Computed values

| Crystal | Symmetry | Case | Method | Remark | VBM depth below vacuum [eV] | experimental value |
|---|---|---|---|---|---|---|
| Sn3Ge4 | C2/m | (001) facet, d_slab = 12.8 Å, hydrogen termination | DFT-PBEsol | - | 4.39 | - |
| La2OS2 | - | (010)-cut slab, ~8 Å thick, indexed on the ordered crystal's axes | DFT (LDA) | - | 4.81 | - |
| thallium fluoride | - | (010)-cut slab, ~9 Å thick, outermost Tl replaced by K | DFT (r2SCAN) | - | 5.04 | - |
| LiPoO2Br | P2_1/m | (010) facet, 6.1 Å thick layer | HSEsol | - | 6.84 | - |
| UV2O6 | P-31m | (11-20) facet, 9.9 Å thick layer | hybrid DFT (HSE06) | - | 5.21 | - |
| SiSn | Fmmm | (001) surface, 5.5 Å film, hydrogen-capped | r2SCAN+SOC | - | 5.00 | - |
| SrNi2F6 | P-31m | (11-20) facet, 10.4 Å thick layer | DFT-PBEsol | - | 5.90 | - |
| ScIn4N5 | Cm | (010) facet, 5.3 Å thick layer | HISS | - | 5.58 | - |
| Rb2PdF6 | Fm-3m | (111) facet, 9.9 Å thick layer | DFT (r2SCAN) | - | 7.39 | - |
| Bi2S3 | R-3c | (0001) surface, 12.4 Å film | PBEsol+D3(BJ) | - | 4.82 | - |
| thallium nitrite | P3_121 | (10-10) facet, 15.9 Å thick layer | DFT-PBEsol | - | 5.25 | - |
| WSSe | Pmma | two-dimensional structure, 2-layer-thick film | DFT (r2SCAN) | - | 5.30 | - |
| BeCdHgTe3 | Cm | (010) surface, 4.3 Å film | HISS+SOC | - | 5.93 | - |
| H2P2ZrO6 | - | point defect F_O in a sheet, 1 of 18 replaced | DFT-PBEsol | doubtful | 1.72 | - |
| MgZnO2 | - | (001)-cut slab, ~12 Å thick ({110} of the parent cubic lattice) | DFT (LDA) | - | 6.17 | - |
| SrTlO2Br | P21/m | (010) surface, 8.7 Å film | LAK | - | 5.89 | - |
| La3Ta2N6 | I4/mmm | (101) surface, 7.9 Å film | DFT (r2SCAN) | - | 2.35 | - |
| CdF2 | P42/mnm | (110) surface, 7.2 Å film | BEEF-vdW | - | 8.60 | CdF2 (Fm-3m): ionisation energy = 11.7 eV (photoemission threshold, Ar-sputtered and annealed surface, UPS) |
| HfSn2GeO8 | Immm | (001) surface, 10.0 Å film | hybrid DFT (HSE06) | - | 8.08 | - |
| Pb4SSe2Te | R3m | (11-20) facet, 10.8 Å thick layer | HSE03 | - | 4.85 | - |
| silver aluminate | - | (100)-cut slab, ~11 Å thick, outermost Ag replaced by Na | DFT (r2SCAN) | - | 5.04 | - |
| Te2As2S | R-3m | sheet, 1 layer | rVV10 | - | 5.16 | - |
| YMoN3 | Ama2 | (100) facet, 11.2 Å thick layer | DFT-PBEsol | - | 4.53 | - |
| LiYI4 | P2/m | two-dimensional structure, 2-layer-thick film | r2SCAN+D3(BJ) | - | 6.65 | - |